According to r2SCAN with HSE06 band edges, a Ti atom occupying a Ta lattice site in double perovskite Sr₂NdTaO₆ (remark: further charges may be stable; 4f levels left out) has a (+/0) donor level above the valence band of 1.16 eV, a (+/0) donor level below the conduction band of 4.11 eV, a (0/−) acceptor level above the valence band of 1.19 eV, a (0/−) acceptor level below the conduction band of 4.08 eV, a (−/2−) double acceptor level above the valence band of 5.08 eV and a (−/2−) double acceptor level below the conduction band of 0.19 eV. At the HSE06 hybrid DFT level, the O self-interstitial in hexagonal Sc₂(SeO₃)₃ in P6₃/m shows a (0/2−) transition level above the valence band of 4.03 eV and a (0/2−) transition level below the conduction band of 1.68 eV. At the HSE06 hybrid DFT level, a C atom occupying a P lattice site in tetragonal CuAl₃P₂Se₂ in P4̄m2 shows a (0/−) acceptor level above the valence band of 0.18 eV and a (0/−) acceptor level below the conduction band of 1.73 eV. According to r2SCAN with HSE06 band edges, a N atom occupying an O lattice site in rhombohedral MoTeO₆ in R3̄ has a (3+/2+) triple donor level above the valence band of 1.86 eV and a (3+/2+) triple donor level below the conduction band of 1.01 eV. According to HSE06 hybrid DFT, a N atom occupying an O lattice site in monoclinic NaZnPO₄ in P2₁/c (on the 4e position, fractional coordinates 0.31, 0.64, 0.09) has a (+/0) donor level above the valence band of 0.75 eV, a (+/0) donor level below the conduction band of 5.12 eV, a (0/−) acceptor level above the valence band of 2.93 eV and a (0/−) acceptor level below the conduction band of 2.93 eV. According to r2SCAN+rVV10 with HSE06 band edges, a La atom occupying a Ca lattice site in anti-K2NiF4-type Ca₄Sb₂O (on the 4e position, fractional coordinates 0, 0, 0.17) has a (+/0) donor level above the valence band of 1.53 eV and a (+/0) donor level below the conduction band of 0.01 eV. According to r2SCAN with HSE06 band edges, a Ta atom occupying a Zr lattice site in monoclinic BaZr₂F₁₀ in C2/c has a (+/0) donor level above the valence band of 6.39 eV and a (+/0) donor level below the conduction band of 1.90 eV. At the HSE06 hybrid DFT level, a N atom occupying an O lattice site in cubic Ba₂AlNbO₆ in Fm3̄m shows a (+/0) donor level above the valence band of 1.39 eV, a (+/0) donor level below the conduction band of 3.10 eV, a (0/−) acceptor level above the valence band of 1.56 eV and a (0/−) acceptor level below the conduction band of 2.93 eV. According to r2SCAN meta-GGA, Be on Ga's site next to Ca on Ga's site in beta-Ga2O3 in C2/m has a (0/−) acceptor level above the valence band of 0.46 eV and a (−/2−) double acceptor level above the valence band of 1.06 eV. At the r2SCAN with HSE06 band edges level, a Ge atom occupying a Sb lattice site in trigonal Sr₃Ga₃SbSi₂O₁₄ in P321 (remark: further charges may be stable) shows a (0/−) acceptor level above the valence band of 1.85 eV and a (0/−) acceptor level below the conduction band of 3.66 eV. According to r2SCAN+rVV10 with HSE06 band edges, the As self-interstitial in trigonal BaSr₂As₂ in P3̄m1 has a (−/2−) double acceptor level above the valence band of 1.49 eV, a (−/2−) double acceptor level below the conduction band of 0.53 eV, a (2−/3−) triple acceptor level above the valence band of 1.64 eV and a (2−/3−) triple acceptor level below the conduction band of 0.39 eV. At the r2SCAN with HSE06 band edges level, Cl on O's site in Hf3TiO8 in P-1 (site 2i at 0.43 0.66 0.92) (remark: further charges may be stable) shows a (+/0) donor level above the valence band of 3.68 eV and a (+/0) donor level below the conduction band of 0.90 eV. At the DD-RSH-CAM level, a Si atom occupying an Al lattice site in orthorhombic MgAl₂O₄ in Cmcm shows a (+/−) transition level above the valence band of 7.24 eV and a (+/−) transition level below the conduction band of 1.85 eV. At the r2SCAN+rVV10 with HSE06 band edges level, a F atom occupying an O lattice site in monoclinic LiTlHPO₃ in C2 (4c site (0.14, 0.19, 0.27)) shows a (+/−) transition level above the valence band of 3.45 eV and a (+/−) transition level below the conduction band of 1.69 eV. According to r2SCAN with HSE06 band edges, Ru vacancy in Ru2Ge3 in P-4c2 (site 2a at 0 0 0.25) (remark: further charges may be stable) has a (2+/2−) transition level above the valence band of 0.41 eV and a (2+/2−) transition level below the conduction band of 0.37 eV. According to HSE06 hybrid DFT, the Ga self-interstitial in monoclinic Ga₇BN₈ in Cm (remark: further charges may be stable) has a (3+/2+) triple donor level above the valence band of 2.69 eV, a (3+/2+) triple donor level below the conduction band of 0.73 eV, a (2+/+) double donor level above the valence band of 3.24 eV, a (2+/+) double donor level below the conduction band of 0.19 eV, a (+/0) donor level above the valence band of 3.40 eV and a (+/0) donor level below the conduction band of 0.03 eV. At the r2SCAN with HSE06 band edges level, a S-on-Zn antisite defect in orthorhombic ZnBe₂S₃ in Fdd2 shows a (−/2−) double acceptor level above the valence band of 2.40 eV and a (−/2−) double acceptor level below the conduction band of 1.70 eV. At the HSE06 hybrid DFT level, a complex of the F interstitial and an O atom occupying a C lattice site in 4H-SiC in P6₃mc (remark: at or just beyond a band edge in HSE06) shows a (0/−) acceptor level above the valence band of 3.14 eV and a (0/−) acceptor level below the conduction band of 0.00 eV. According to HSE06 hybrid DFT, an As-on-In antisite defect in CuPt-ordered InAs₀.₅P₀.₅ (3a site at (0, 0, 0)) (remark: further charges may be stable) has a (2+/+) double donor level above the valence band of 0.59 eV and a (2+/+) double donor level below the conduction band of 0.24 eV. According to r2SCAN with HSE06 band edges, C on O's site in MgP2O6 in C2/c (site 8f at 0.08 0.11 0.15) has a (2+/+) double donor level above the valence band of 1.53 eV, a (2+/+) double donor level below the conduction band of 6.21 eV, a (+/0) donor level above the valence band of 2.01 eV, a (+/0) donor level below the conduction band of 5.73 eV, a (0/−) acceptor level above the valence band of 4.03 eV and a (0/−) acceptor level below the conduction band of 3.71 eV. According to r2SCAN meta-GGA, Ba on Hf's site next to interstitial F in monoclinic HfO2 in P21/c (remark: Ba_Hf–F_i can rearrange into a lower defect) has a (0/−) acceptor level above the valence band of 0.35 eV and a (−/3−) transition level above the valence band of 1.40 eV. At the HSE06 hybrid DFT level, a F-on-S antisite defect in tetragonal TbSF in P4/nmm (remark: 4f levels left out) shows a (+/0) donor level above the valence band of 2.15 eV and a (+/0) donor level below the conduction band of 0.02 eV. According to HSE06 hybrid DFT, Cl on O's site in Lu4Zr3O12 in P1 (site 1a at 0.47 0.63 0.18) (remark: further charges may be stable) has a (+/−) transition level above the valence band of 4.92 eV and a (+/−) transition level below the conduction band of 1.03 eV. According to r2SCAN+rVV10 with HSE06 band edges, a Li atom occupying a Cd lattice site in tetragonal AgCuCdGeSe₄ in I4̄ has a (0/−) acceptor level above the valence band of 0.05 eV and a (0/−) acceptor level below the conduction band of 0.76 eV.